Simulation summary

Calculations on Lu3HfCu4Sn4 [P-43m] with r2SCAN meta-GGA yield a shear modulus of 62 GPa and a Young's modulus of 152 GPa. With HSE06 hybrid DFT, we obtain for Sr$_{3}$BP$_{3}$ [P6$_{3}$/m] a net magnetic moment of 0.00 μB/atom. Calculations on Cs5GeSbAs2 [Pnma] with HSE06 hybrid DFT yield a calculated least direct gap of 1.11 eV and a density of 4.24 g/cm³. With the static χ⁽²⁾, static, by perturbation theory, we obtain for Nb$_{3}$TeIBr$_{3}$Cl$_{3}$ [P-3m1] a largest static d for like polarisations of 0.00 pm/V and a powder-averaged static d of 0.00 pm/V. With HSE06 hybrid DFT, we obtain for TlAgBi2SnSe2S3 [R3m] a calculated band gap of 0.47 eV. With r2SCAN meta-GGA, we obtain for Li$_{2}$PdSn [F-43m] a ratio of the second-greatest to the greatest of the three principal plasma energies of 1, a share of sunlight that a flat surface absorbs of 20 %, a transmittance of daylight through a film 10 nm thick of 73 %, a plasmonic quality −ε1/ε2 at 633 nm of 5.65, a reflectance at 633 nm of 91 % and a contrast of the reflectance between polarisations at 633 nm of 0 points. Calculations on LiSc$_{2}$O$_{3}$ [C2/m] with r2SCAN meta-GGA yield a net magnetic moment of 0.00 μB/atom. With r2SCAN meta-GGA, we obtain for Ag$_{4}$AsSe$_{4}$Cl [I-4] a net magnetic moment of 0.00 μB/atom. With r2SCAN meta-GGA, we obtain for Mg$_{3}$N$_{2}$ [C2/m] a net magnetic moment of 0.00 μB/atom. With r2SCAN meta-GGA, we obtain for LiZnTiVN$_{4}$ (10-1) [Pc] (remark: may be polar) a surface energy of 1.71 J/m2. With r2SCAN meta-GGA, we obtain for Cu3Ge18O32 [Pm] a net magnetic moment of 0.00 μB/atom. Calculations on ordered Ga$_{0.5}$Al$_{0.5}$BO$_{3}$ [P2/c] with r2SCAN meta-GGA yield a bulk modulus of 178 GPa. Calculations on NbVO$_{5}$ [P2$_{1}$/c] with r²SCAN+U+rVV10 (remark: without LO-TO splitting) yield a highest zone-center phonon frequency of 1039 cm-1. Calculations on CsCuO2 [Cmcm] (temperature: 300) with Boltzmann equation in PET-MAD, on a structure that the potential relaxed and DFT didn't yield a mean lattice thermal conductivity at 300 K by the Boltzmann equation in a learned potential of 3.40 W/(m K), a lattice thermal conductivity in its best direction at 300 K by the Boltzmann equation in a learned potential of 8.96 W/(m K), a lattice thermal conductivity in its worst direction at 300 K by the Boltzmann equation in a learned potential of 0.57 W/(m K), a ratio of the best direction's lattice thermal conductivity to the worst's at 300 K by the Boltzmann equation in a learned potential of 15.82, a mean lattice thermal conductivity with one isotope of each element at 300 K by the Boltzmann equation in a learned potential of 3.50 W/(m K) and a mean width of the phonons, as a share of their frequency, at 300 K by the Boltzmann equation in a learned potential of 6.30 %. With r2SCAN meta-GGA, we obtain for ZnGa$_{3}$Al$_{2}$As$_{6}$ [P-4m2] a density of 4.74 g/cm³, an energy above competing phases of 42 meV/atom, a cohesive energy of 3.30 eV/atom and a states at Fermi level of 0.20 per eV per atom. With strained cells' stresses (r²SCAN+rVV10), we obtain for ordered Mg$_{0.75}$Cd$_{0.25}$Sb$_{2}$ [C222] (temperature: 600, bands: hse06, carriers: holes, doping: 19) a longitudinal modulus, as AMSET was given it of 54 GPa. With DD-r²SCANH with spin-orbit coupling, we obtain for SbSe2 [C2/m] an excess of the least direct gap over the band gap by DD-r2SCANH of 0.08 eV. Calculations on Zn$_{4}$In$_{2}$O$_{7}$ [P6$_{3}$/mmc] with HSE06 hybrid DFT yield a least vertical distance from the electrons' band to the next, near its edge, in HSE06, up to 5 eV of 0.07 eV and a limited density-of-states mass of the electrons in HSE06 of 0.27 mₑ. Calculations on SrBi$_{2}$O$_{6}$ (0001) [P-31m] with r2SCAN meta-GGA (remark: perhaps lowered by a distortion) yield a surface energy of 1.48 J/m2. Calculations on Hg$_{3}$MoO$_{4}$ [C2/c] with derived from perturbation theory for the dielectric response (r²SCAN) yield a birefringence within the layers of 1.112. With HSE06 hybrid DFT, we obtain for As$_{2}$TeO$_{8}$ [P2$_{1}$/c] a calculated band gap of 3.42 eV. With Boltzmann equation in r²SCAN, we obtain for ZnAl$_{4}$ON$_{4}$ [R3m] (temperature: 300, grain: 20) a mean lattice thermal conductivity at 300 K by the Boltzmann equation in r2SCAN of 56.68 W/(m K), a lattice thermal conductivity in its worst direction at 300 K by the Boltzmann equation in r2SCAN of 19.45 W/(m K), a ratio of the best direction's lattice thermal conductivity to the worst's at 300 K by the Boltzmann equation in r2SCAN of 3.87, a mean width of the phonons, as a share of their frequency, at 300 K by the Boltzmann equation in r2SCAN of 0.50 %, a share of the lattice thermal conductivity that is tunnelling between modes at 300 K by the Boltzmann equation in r2SCAN of 1.00 % and a lattice thermal conductivity in r2SCAN at 300 K in grains of 20 nm of 16.1 W/(m K). With Boltzmann equation in r²SCAN, we obtain for Zn2SiS2 [Imm2] (temperature: 300) a mean lattice thermal conductivity in r2SCAN at 300 K of 14.9 W/(m K), a mean width of the phonons, as a share of their frequency, at 300 K by the Boltzmann equation in r2SCAN of 1.55 % and a share of the lattice thermal conductivity that is tunnelling between modes at 300 K by the Boltzmann equation in r2SCAN of 2.20 %. Calculations on Cs$_{3}$NiO$_{3}$ [P-1] with r²SCAN+U yield a calculated least direct gap of 1.63 eV. Calculations on Tl$_{3}$InSb$_{2}$Te$_{2}$Se$_{4}$ (01-14) [P3m1] with r2SCAN meta-GGA yield a surface energy of 0.20 J/m2. Calculations on CuHgCd2AlTe5 [P1] with r²SCAN+rVV10 yield a formation energy of -0.39 eV/atom. Calculations on VClF$_{2}$ [C2/m] (temperature: 300) with Boltzmann equation in the hybrid HSE06+D3 (remark: without scattering by spins) yield a mean lattice thermal conductivity at 300 K by the Boltzmann equation in HSE06 of 9.34 W/(m K), a lattice thermal conductivity in its worst direction at 300 K by the Boltzmann equation in HSE06 of 1.13 W/(m K) and a ratio of the best direction's lattice thermal conductivity to the worst's at 300 K by the Boltzmann equation in HSE06 of 13.10. Calculations on Li$_{5}$Cu$_{2}$Si$_{2}$ [P-3m1] with r2SCAN meta-GGA yield a bulk modulus of 55 GPa. With r2SCAN meta-GGA, we obtain for LaTiPt$_{6}$ [P4/mmm] a density of 16.70 g/cm³, an energy above competing phases of 90 meV/atom, a cohesive energy of 6.20 eV/atom and a states at Fermi level of 0.45 per eV per atom. Calculations on Zn$_{2}$SiO$_{4}$ [Pnma] with r²SCAN, of the electrons alone, at long wavelengths yield a birefringence of 0.045 and a refractive index of 1.843. In experiments on Zn2SiO4 (rhombohedral, R-3), the size of the birefringence is 0.02. In experiments on Zn2SiO4 (willemite), the refractive index is 1.691 (natural mineral). With the Bethe-Salpeter equation (on r²SCAN's bands), we obtain for Be$_{4}$Si$_{11}$H$_{21}$ [P-1] (gap: HSE06) a binding energy of the lowest singlet exciton by the Bethe-Salpeter equation of 0.635 eV, a height of the first bright exciton above the lowest singlet of 43 meV, a separation of the lowest singlet from the first that isn't dark of 43 meV, a total oscillator strength of the first bright exciton of 2.24 per nm³, a best-polarised oscillator strength of the first bright exciton of 6.7 per nm³ and a height of the lowest singlet exciton above the lowest triplet of 139.1 meV. With r2SCAN meta-GGA, we obtain for ordered LuInTe$_{1.5}$Se$_{0.5}$ [R3m] a calculated band gap of 0.37 eV.